DFT results

- Ru$_{9}$Al (P$\bar{6}$m2), (11$\bar{2}$0)-plane biaxial strain: -1.5%: PET-OMat-S (machine-learned potential) energy relative to the unstrained cell 11.29 meV/atom, mean in-plane stress, positive in tension -8.857 GPa
- Ba$_{2}$MgSeO$_{6}$ (Fm$\bar{3}$m), (001)-plane biaxial strain: -1.2%: MACE-MPA-0 (machine-learned potential) energy relative to the unstrained cell 2.089 meV/atom, mean in-plane stress, positive in tension -2.184 GPa